When the Si-N bond-breaking reaction in wet etching of silicon nitride by aqueous H3PO4 plus H3O⁺ (cluster model Si(NH2)2(OH)-N(SiH3)2) (extra explicit H2O: 3, etchant: 1 mol/L, preassociated, mechanism: associative) is calculated with ωB97M-V/C-PCM//B3LYP-D4 (remark: this method missed its lab check; the change with temperature is unreliable; probably overstates the barrier, as another protonated group would leave first; ωB97M-V's Si-N barriers are far below those from measured etch rates), the log10 of the Eyring rate constant per bond (s⁻¹) at 80 °C and 1 M preassociated etchant is 6.4 and the log10 of the Eyring rate constant per bond (s⁻¹) at 160 °C and 1 M preassociated etchant is 7.5.
We ran LC-ωPBE-D3(BJ)/SMD//B3LYP-D4 on the aqueous cleavage of the Ge-Si bond of GeH-Si at a corner of a ten-atom cage cut from silicon and capped with H, as on a (111) face, with Si elsewhere (a cluster model of SiGe) by OH⁻ (with 3 extra water molecules treated explicitly, 1 mol L⁻¹ etchant, direct pathway involving no adduct) (remark: this method missed its lab check; ωB97M-V's barriers for Ge and SiGe are far above those from measured etch rates) and found that its log10 of the per-bond transition state theory rate in s⁻¹ at 25 °C in 1 M etchant is -12.5.
We ran r2SCAN-D4/SMD//B3LYP-D4 on the aqueous oxidation of the Si(OH)-Si back bond at a corner site of an H-capped Si10 cluster modelling silicon (111), by ClO⁻ (oxidation in a single elementary step, 1 molar etchant, 3 more waters included explicitly) (remark: this method missed its lab check; the change with temperature is unreliable; only the oxidant's O transfer was searched, and its Cl transfer may be much faster) and found that its log10 of the per-bond transition state theory rate in s⁻¹ at 80 °C in 1 M etchant is 5.9.
When Si–Si oxidation by HO2⁻(aq) in silicon modeled as the Si(OH)3-Si(SiH3)3 cluster (with 3 extra water molecules treated explicitly, 1 mol L⁻¹ etchant, oxidation via a multistep mechanism) is calculated with LC-ωPBE-D3(BJ)/SMD//B3LYP-D4 (remark: this method missed its lab check; the change with temperature is unreliable), the log10 of the per-bond transition state theory rate in s⁻¹ at 80 °C in 1 M etchant is 3.9.
When the NH3-aided water scission of the Si-O bond in Si(OH)3-OH, in the aqueous phase (associative attack at 1 molar etchant, with 3 more water molecules included explicitly) is calculated with ωB97M-V/C-PCM//B3LYP-D4 (remark: this method missed its lab check; the change with temperature is unreliable), the log10 of the per-bond transition state theory rate in s⁻¹ at 80 °C in 1 M etchant is 2.3.
When aqueous germanium–hydrogen bond oxidation in the Ge(SiH3)3–H cluster model of SiGe with H2SO5 as the oxidant (3 additional explicit water molecules, 1 M preassociated etchant, single-step oxidation) is calculated with ωB97M-V/C-PCM//B3LYP-D4 (remark: this method missed its lab check; the change with temperature is unreliable; B3LYP-D4 and ωB97M-V disagree, so the saddle may be misplaced; probably too high, as this functional overestimates saddles with a long O-O bond; ωB97M-V's barriers for Ge and SiGe are far above those from measured etch rates), the log10 of the Eyring rate constant per bond (s⁻¹) at 80 °C and 1 M preassociated etchant is -8.8 and the log10 of the Eyring rate constant per bond (s⁻¹) at 130 °C and 1 M preassociated etchant is -7.1.
When the Si-Si bond rupture of SiF2-Si under attack by HF (with H3O⁺) in aqueous solution, on an edge of a ten-atom cage of silicon with H caps, as on a (100) face (cluster model) (extra explicit H2O: 3, etchant: 1 mol/L, preassociated, mechanism: associative) is calculated with ωB97M-V/C-PCM//B3LYP-D4 (remark: this method missed its lab check; the change with temperature is unreliable; B3LYP-D4 and ωB97M-V disagree, so the saddle may be misplaced), the log10 of the Eyring rate constant per bond (s⁻¹) at 80 °C and 1 M preassociated etchant is -7.6.
We ran ωB97M-V/C-PCM//B3LYP-D4 on the aqueous oxidation of the Ge-Ge bond of Ge(SiH3)2(OH)-GeH3 (a cluster model of SiGe) by H2O2 (3 further explicit waters, etchant at 1 mol/L, one-step oxidation) (remark: this method missed its lab check; ωB97M-V's barriers for Ge and SiGe are far above those from measured etch rates) and found that its log10 of the per-bond transition state theory rate in s⁻¹ at 25 °C in 1 M etchant is -13.0.
When the aqueous cleavage of the Si-C bond of SiF3-CH2OH (a cluster model of a low-k film, as made or after a plasma) by HF (3 further explicit waters, etchant at 1 mol/L, associative path) is calculated with ωB97M-V/C-PCM//B3LYP-D4 (remark: this method missed its lab check; the change with temperature is unreliable), the log10 of the per-bond transition state theory rate in s⁻¹ at 80 °C in 1 M etchant is -7.3.
We ran ωB97M-V/C-PCM//B3LYP-D4 on the aqueous cleavage of the Si-O bond of Si(OH)2-O in the ring Si(OH)2O(SiH2O)4 (a cluster model of SiO2) by HO2⁻ (keeping its O-O bond) (associative attack at 1 molar etchant, with 3 more water molecules included explicitly) (remark: this method missed its lab check; the change with temperature is unreliable) and found that its log10 of the per-bond transition state theory rate in s⁻¹ at 80 °C in 1 M etchant is 4.7.
We ran ωB97M-V/C-PCM//B3LYP-D4 on aqueous Si-Si bond cleavage of Si(OH)F-Si by F⁻ plus NH4⁺, ten-atom silicon cage capped with H, edge site, as on the (100) face (cluster model) (extra explicit H2O: 3, etchant: 1 mol/L, preassociated, mechanism: associative) (remark: this method missed its lab check; the change with temperature is unreliable) and found that its log10 of the Eyring rate constant per bond (s⁻¹) at 80 °C and 1 M preassociated etchant is 7.5.
We ran ωB97M-V/C-PCM//B3LYP-D4 on oxidation by aqueous HO2⁻ of the Si–H bond in silicon modeled as a SiH(SiH3)2–H cluster (no additional explicit water molecules, 1 M etchant, stepwise oxidation) (remark: this method missed its lab check; the change with temperature is unreliable; probably too high, as this functional overestimates saddles with a long O-O bond; with so few waters the barrier may be far off) and found that its log10 of the per-bond transition state theory rate in s⁻¹ at 80 °C in 1 M etchant is 3.2.